Computed values

* H2O on unpassivated GaSb(110), intact molecule, surface coverage 0.63 nm^-2: rev-vdW-DF2//r²SCAN+rVV10 (remark: the same calculation in r2SCAN+rVV10 missed its lab check) adsorption energy (negative if bound) -0.67 eV
* VCl3 (R-3): rev-vdW-DF2 (remark: has imaginary modes; open d shells are described poorly without a U; only collinear orders in a small cell were searched) net magnetic moment per formula unit 2 μB, largest atomic moment 1.86 μB
* HfO2(-111) (monoclinic, clean surface), C atom (bonded to 3 H and C) of intact adsorbed EtOH, adsorbed at an areal density of 0.76/nm²: PBEsol ΔSCF on r²SCAN+rVV10 geometries (remark: not checked against measurements) core-level C 1s binding-energy shift (relative to C bonded to 3 H and C in gaseous EtOH) -0.35 eV
* V2N (P-31m), W dissolved, chemical potentials bounded by the elemental phases or spontaneous vacancy formation, competing compounds not considered: r2SCAN (remark: not checked against measurements; this route is in doubt) equilibrium activation energy of diffusion as an interstitial, from its most stable site (V-rich) 7.03 eV, equilibrium activation energy of diffusion as an interstitial, from its most stable site (N-rich) 8.67 eV
* Si, complex formed by germanium at a substitutional site and the carbon interstitial, charge +1, spin 1/2, about Cs symmetry, nucleus: Si with 4 Si at 2.34 to 2.36 Å, 3.31 Å from the atom with the most spin, mean of 2 alike: DD-PBE0 on HSE06 geometries (remark: sensitive to the k-mesh) net spin on the atom (in its Voronoi cell) 0.037 electrons
* Si DB (back bonds: 2 Ge, 1 Si) near the HfO2/SiO2/Si0.75Ge0.25(001) interface (Si0.75Ge0.25 pseudomorphic to Si), 0.6 Å into the Si0.75Ge0.25 from interface 4, the lower (001) face of Si0.75Ge0.25 against SiO2, total charge +1, reaction: Si-H + H on an anion → bare Si + H2: HISS (remark: one path at one site in one model; an end point may not be fully relaxed; the same calculation in HSE06 missed its lab check) forward barrier 0.57 eV
* hydroxylated α-Al2O3(0001), with 15.3 bridging OH per nm², band of the rock of CH3 bonded to Si (mixed with the bend of OH bonded to two Al; the higher in wavenumber of 2 such; 4 modes per cell) at the reacting site after the step O-H* + SiMe2(NMe2)2 → O-SiMe2(NMe2)* + HNMe2, 1.4 nm² cell: r²SCAN+rVV10 (remark: such values missed their lab check in r2SCAN+rVV10; the product may have lower forms) harmonic wavenumber (intensity-weighted mean) 803 cm-1, harmonic wavenumber with D in place of H 689 cm-1
* GaN(0001), with OH on three in four of the top Ga atoms and H2O on the rest, after adsorbing 7.6 HCl per nm², 1.05 nm² cell: r²SCAN+rVV10 (remark: a rebuilt layer, which a real surface needn't reach; from a provisional projection; the polar slab has an unscreened field; the starting surface has a lower form) mean Cl-Ga ICOHP (added Cl bonded to 1 Ga) -6.75 eV, mean Cl-Ga bond order ICOBI (added Cl bonded to 1 Ga) 0.85
* α-cristobalite SiO2(101) with 4.9 single silanols per nm², N atom (in C12H16HfN; bonded to 2 H and Hf; accepting 2 H bonds from O) of the adsorbed product of the step O-Hf(MeCp)2(OMe)* + NH3 → O-Hf(MeCp)2(NH2)* + MeOH (earlier: Hf(MeCp)2Me(OMe) binds at O-H and loses Me as CH4), coverage 0.61 per nm²: HSE06 ΔSCF on r²SCAN+rVV10 geometries (remark: its lab check passed, but had no case like this; the product may have lower forms) core-level N 1s binding energy (from the vacuum level of the adsorbate-free surface, calibrated to one measured line) 403.43 eV
* acetylacetone (enol) adsorbed on bare rutile TiO2(110), intact molecule, surface coverage 0.87 nm^-2: rev-vdW-DF2//r²SCAN+rVV10 (remark: depends on the slab's thickness; at best metastable, as a reacted form is lower in r2SCAN+rVV10) adsorption energy (negative if bound) -1.39 eV
* gaseous SnCl(OH2), name: aquachlorotin: ωB97M-V//ωB97X-D3(BJ) (remark: not checked against measurements) adiabatic electron affinity (the anion is in loosely held pieces) 1.30 eV
* polar orthorhombic (Pca21) ZrO2 with Ca on 3.12% of the cation sites and compensating vacancies on 1.56% of the O sites, (001) film at -1% biaxial strain, one quasi-random Zr31CaO63 cell, single domain, axis 1 the long one and 3 along the polarization as counted from fluorite: r²SCAN+rVV10 (remark: not checked against measurements) piezoelectric constant d33,f of a clamped film (along its normal) -3.09 pm/V
* pair of neutral Sb and Xe atoms in vacuum, most stable electronic state found, E = 0 for the dissociated atoms: scalar-relativistic Hartree-Fock (remark: not checked against measurements) interaction energy (1.4 Å apart) 75.66 eV, interaction energy (1.5 Å apart) 54.43 eV, interaction energy (1.6 Å apart) 39.34 eV, interaction energy (1.8 Å apart) 20.76 eV, interaction energy (2 Å apart) 11.26 eV, interaction energy (2.2 Å apart) 6.487 eV
* HF-mediated B–F bond scission of [B(OH)2F-F]⁻ by water in aqueous medium, dissociative mechanism, 3 additional explicit waters, etchant concentration 1 mol/L: ωB97M-V/SMD//B3LYP-D4 (remark: this method missed its lab check; the change with temperature is unreliable) Gibbs energy barrier at 80 °C (largest rise from the reactants or any minimum reached first) 72.0 kJ/mol, log10 of the Eyring rate per bond in s⁻¹ (80 °C, 1 mol/L of etchant) 2.2
* gas-phase reaction Mo(NEtMe)6 → Mo(NHMe)(NEtMe)5 + C2H4: PBE0-D3(BJ) (remark: not checked against measurements) activation enthalpy at 298 K (one step) 251.9 kJ/mol, activation entropy at 298 K and 1 bar (one step) 3 J/(mol K)
* bond-breaking step that turns adsorbed CH3CH2CH2 into adsorbed CH3CH2CH plus hydrogen adatom on Co/Si-terminated CoSi(100): harmonic transition-state theory on RPBE//rev-vdW-DF2 log10 of the forward rate constant in s⁻¹ (200 °C) 7.8, log10 of the forward rate constant in s⁻¹ (300 °C) 8.8, log10 of the forward rate constant in s⁻¹ (400 °C) 9.4, log10 of the backward rate constant in s⁻¹ (300 °C, per site at unit coverages) 11.6